First-principles data

rev-vdW-DF2 run on ZrNbPd12Sb2 [I4/mmm] finished: density of states within about 0.4 eV of the Fermi energy = 0.514 states/eV per atom
rev-vdW-DF2 run on ordered Hf0.4Zr0.6Se0.8Te1.2 [Cm] finished: density of states within about 0.4 eV of the Fermi energy = 0.284 states/eV per atom
mBEEF run on FePdPt2Ni4 [P-4m2], at 3 GPa finished: density of states within about 0.4 eV of the Fermi energy = 0.773 states/eV per atom, electron spin polarization in an energy window around EF = -59.26 %, max. atomic spin moment ms = 3.230 Bohr magnetons
MVS run on Sn6S5 [C2/m], +1.6% strain along the [001] axis, no transverse cell relaxation finished: density of states within about 0.4 eV of the Fermi energy = 0.263 states/eV per atom